AlIn5P3As3 in Cm | r2SCAN | effective mass of electrons 0.06 m_0
GeSb2Se2Te2 in R3m, freestanding sheet, 1 monolayer | rev-vdW-DF2 (remark: doubtful) | EA 4.99 eV
Sn2SeTe(11-20) slab in R-3m, film thickness 8.7 Å | LAK | VBM depth below vacuum 4.61 eV
B1 carborundum(001) slab, film thickness 4.1 Å | non-SCC DFTB (tight binding) | specific surface energy 1.02 J m-2 [experiment: SiC (hexagonal, P63mc): mean surface energy 3 J/m²]
LiAg2Br3(010) slab in Cmmm, film thickness 8.4 Å | PBE | calculated lowest direct band-gap energy E_dir 2.779 eV
Zr2CN in P4/mmm | AM05 | electronic DOS in a window of about ±0.2 eV centered on the Fermi energy 0.252 states/eV per atom | Fermi-surface average of vF 8.003 10⁵ m/s
Ta2Mo3 in Fmmm | PBE | lowest optical phonon frequency at Γ (imaginary shown as negative) 80.11 cm^-1
Zn4SeS3 in P-43m, neutral Se vacancy, 32-atom cell, from the pure elements | LDA (remark: doubtful: it includes the strain energy of another functional's geometry) | E_form 4.13 eV
Li2Mg(100) slab in Cmcm, film thickness 12.2 Å | MEAM (force field) | specific surface energy 0.50 J m-2
MnNbC2(10-10) slab in P63/mmc, film thickness 7.3 Å | PBEsol (remark: doubtful) | WF 4.64 eV
HfTiSe4 in P-3m1, vanadium at the titanium position, 1 in every 4 substituted | PBE+D3(BJ) | substitution energy E_sub 1.63 eV
ScIn2GaO6 in R3, Pb_Ga, 1 in every 4 substituted | PBE0 | calculated largest spacing between adjacent energy levels near the Fermi level 1.663 eV | calculated energy gap between occupied and unoccupied states 1.224 eV | maximum spin magnetic moment on a single atom 0.148 μB
In5NP2As2 in Cm, neutral In_As (site 2 of 2), 30-atom cell, μi = μi(pure element) | r2SCAN | E_form 2.17 eV
B2NP in R3m, (11-20) surface, 8.6 Å film | PBEsol | EA 4.66 eV
ScInAlGaO6 in Cm | SevenNet-l3i5 (machine-learned potential) | bulk modulus 139 GPa
TiVO4 in P-421m | PBEsol (remark: without LO-TO splitting) | maximum zone-center phonon frequency (no LO-TO splitting) 737 cm^-1
Al5GaN6 in P31m | PW91 | hole effective mass (harmonic mean over directions) 0.647 m_0
In2AuSb3(010) slab in Imm2, film thickness 20.9 Å | PBEsol | electronic DOS in a window of about ±0.2 eV centered on the Fermi energy 0.518 states/eV per atom
CdHgSTe in P3m1 | PBE (remark: doubtful: it includes the strain energy of another functional's geometry) | heat of formation -0.30 eV per atom
SnGe2SiO8 in Pm | optB88-vdW | effective mass of electrons 0.23 m_0
Pt2Ni3 in C2/m | LDA | volume per atom 12.1 Å³/atom
Na3AsS4 (sodium tetrathioarsenate) in I-43m, (001) slab, film thickness 10.5 Å | LDA (remark: doubtful: it includes the strain energy of another functional's geometry) | specific surface energy 0.46 J m-2
2H delafossite copper aluminum dioxide(11-20) slab, film thickness 5.7 Å | WC | EA 3.36 eV
Cs3RbH4 in Pm-3m | PBE (remark: doubtful: it includes the strain energy of another functional's geometry) | excess enthalpy over a mechanical mixture of Fm-3m CsH and Fm-3m RbH 7.353 meV atom⁻¹